Calculated properties

| Compound | System | Theory | Remark | Result |
|---|---|---|---|---|
| Cr (110) deposited on C-terminated Ti$_{3}$AlC (111) (antiperovskite type) | - | r2SCAN+rVV10 | - | separation work 4.77 J/m^2; work of adhesion (capped at twice the metal surface energy) 4.77 J/m^2; Young contact angle θ$_{Y}$ 59 °; metal–substrate distance 1.18 Å |
| interfacial Mg occupying the Ga site at the Pd(001)/GaN(0001) contact | areal density 0.71 × 10¹⁴ cm⁻² | r2SCAN | an idealized interface; this method failed its lab check on Si and Ge | Schottky barrier height change for electrons relative to the clean interface 0.06 eV |
| ScRh$_{3}$ (111)/SnS$_{2}$ (0001) interface | - | r2SCAN+rVV10 | this method failed a lab check: work of separation | ideal work of separation (W$_{sep}$) 2.14 J/m^2 |
| SiGe (110)/Cu$_{2}$GeSe$_{3}$ (010) interface | - | r2SCAN+rVV10 | - | ideal work of separation (W$_{sep}$) 1.99 J/m^2; closest atomic contact across the interface 2.32 Å; interfacial dipole -0.06 eV |